First-principles data

Q: What does r²SCAN+rVV10 give for PbSiAs2 (space group No. 122)?
A: The volume is 24.6 Å³/atom.

Q: What does a learned potential, on a structure that the potential relaxed and DFT didn't give for OsTiLaO6 (space group No. 15)?
A: The volume by a learned potential, on a structure that it relaxed and DFT didn't is 12.72 Å³ per atom, the formation energy by a learned potential, on a structure that it relaxed and DFT didn't is -2.525 eV per atom and the energy above rivals by a learned potential, on a structure that it relaxed and DFT didn't is 76 meV per atom.

Q: What does HSE give for H3PO2 (space group No. 4)?
A: The theoretical least direct gap is 7.29 eV.

Q: What does r²SCAN give for VTiCoS4 (space group No. 8)?
A: The formation energy is -1.16 eV/atom.